DFT results

At the r2SCAN meta-GGA level, GdIr<sub>2</sub>Si<sub>2</sub> in P4/nmm shows a Re ε<sub>r</sub> at 633 nm wavelength of -1.3 and an imaginary part of the dielectric function at 633 nm of 16.